First-principles data

Task: estimate the PBE+D3(BJ) result for 2H-SnS2.
Answer: shear modulus (Hill average) 23.11 GPa, Young's modulus (Hill average) 57.02 GPa, elastic constant C11 126.0 GPa, elastic constant C12 32.83 GPa and elastic constant C13 13.90 GPa

Q: What does GGA-PBEsol give for YScIn2N4 in P4mm?
A: The shear modulus (Hill average) is 109.5 GPa, the Young's modulus (Hill average) is 272.7 GPa, the elastic constant C11 is 329.4 GPa, the elastic constant C12 is 73.83 GPa and the elastic constant C13 is 126.4 GPa.

Task: estimate the PET-OMAD-S (machine-learned potential) result for hcp Re in P63/mmc (at 4 GPa).
Answer: shear modulus (Hill average) 137.6 GPa, Young's modulus (Hill average) 364.1 GPa, elastic constant C11 525.4 GPa, elastic constant C12 253.6 GPa, elastic constant C13 249.4 GPa and elastic constant C33 532.0 GPa
In the lab, Re (P63/mmc) at ambient pressure shows a C13 of 206 GPa (single crystal, 298 K). In the lab, Re (hcp, P63/mmc) at ambient pressure shows a Young's modulus of 469 GPa and a C11 of 616 GPa. In the lab, Re (hexagonal, P63/mmc) at ambient pressure shows a shear modulus of 178 GPa, a C12 of 277 GPa (single crystal, 293 K, ultrasonic) and a C33 of 717 GPa (single crystal, 293 K, ultrasonic).

Task: estimate the PET-OMAD-S (machine-learned potential) result for AgAu in P4/mmm.
Answer: shear modulus (Hill average) 38.14 GPa, Young's modulus (Hill average) 104.5 GPa, highest zone-centre vibration of the computed cell 160.9 cm⁻¹, energy of mixing from Au and Ag in the Fm-3m structure -57.90 meV/atom, Poisson's ratio (Hill average) 0.370 and longitudinal speed of sound in a polycrystal 3.503 km/s